Simulation summary

Calculations on tetragonal CIn₂S in I-42d, #122 with DFT (r2SCAN) yield a mass density of 5.478 g cm⁻³, a mean NN distance of 2.289 angstrom, a unit-cell edge length a of 5.563 angstrom, a c of 10.72 angstrom and a mean bond length between the In site and its 2 nearest neighbours of 2.176 angstrom.
With MACE-MPA-0 (machine-learned potential), we obtain for orthorhombic SSc₂Se₂ in Immm, #71 an average volume per atom of 23.4 Å^3/atom.
Calculations on γ′-Co₃Ti ((110)-plane biaxial strain: +1.2%) with BLYP+SOC yield a net spin moment of 0.67 Bohr magnetons per atom.
With DFT-PBEsol, we obtain for HfZr2RuN4 in I4/mmm an E_f of -1.32 eV atom⁻¹.